DFT results

We ran PBEsol+DMFT on Cd₃MnS₃Se [Amm2] (+1% biaxial strain in the (001) plane) and found that its largest long-lived d-shell local moment in the paramagnetic state is 4.791 μB and its maximum instantaneous local moment of a d shell is 4.813 μB.

We ran rev-vdW-DF2 on C₃₈H₅₂N₂S₂ [P1̄] and found that its theoretical minimum vertical band gap is 1.879 eV.

We ran PET-OMat-S+D3(BJ) (machine-learned potential) on GaAlBAs2P [P1] (P1 order with 56% unlike pairs) and found that its vL (polycrystal) is 6.109 km s⁻¹, its transverse elastic wave velocity in the polycrystal is 3.469 km s⁻¹ and its Debye temperature from elastic constants is 433.2 K.

We ran PBEsol on TiNi₂Pt [P4/mmm] and found that its bulk elastic modulus is 232 GPa.

We ran PBEsol on In3P2As [I4/mmm] and found that its mean atomic volume is 21.0 Å³/atom.

When Ba₈Cd₃Cu₃Zn₂ [P1] is calculated with HSE06, the electronic density of states near the Fermi level (within about 0.4 eV) is 0.773 states/eV per atom.

When Cu₃NbO₄ [I4̄2m] is calculated with PBEsol (remark: without LO-TO splitting), the maximum zone-center phonon frequency (no LO-TO splitting) is 682 1/cm.

When NpCuPO [P4/nmm] is calculated with r2SCAN, the total magnetic moment per atom is 0.76 μB/atom.

When Cs₃RhCl₆ [R3̄] is calculated with evGW@r2SCAN, the theoretical minimum vertical band gap is 5.391 eV.

We ran PBEsol+D3 on ordered AlSe₀.₅S₀.₅ [R3m] and found that its harmonic mean of the directional hole effective masses is 0.464 m_e, its G_VRH is 21.73 GPa, its polycrystalline Young's modulus (Hill) is 54.56 GPa, its second-order elastic constant C11 is 104.2 GPa and its second-order elastic constant C12 is 28.26 GPa.

When Fe₁₂GaGe₃ [Imm2] (spins ferromagnetic) is calculated with r2SCAN (remark: doubtful: it includes the strain energy of another functional's geometry), the formation energy per atom is -0.02 eV per atom.

When GaN [R3m] (on the lattice of AlN) is calculated with r2SCAN, the theoretical VBM–CBM gap is 2.83 eV. In the lab, unstrained GaN (P63mc) shows a band gap of 3.4 eV (bulk).

We ran HSE06 on BeCdHgS3 [Cm] and found that its Debye temperature from elastic constants is 270.3 K.

When Sc₂YAlN₄ [Cm] is calculated with r2SCAN50 (remark: doubtful: it includes the strain energy of another functional's geometry), the energy per atom referenced to the P4mm atomic arrangement is -45.93 meV atom⁻¹.

We ran rVV10 on Mo2Pt2S5Te3 [P3m1] and found that its electronic density of states near the Fermi level (within about 0.4 eV) is 0.505 states/eV per atom.

We ran SevenNet-l3i5 (machine-learned potential) on MoCo2Ni [I-4m2] and found that its bulk elastic modulus is 274 GPa.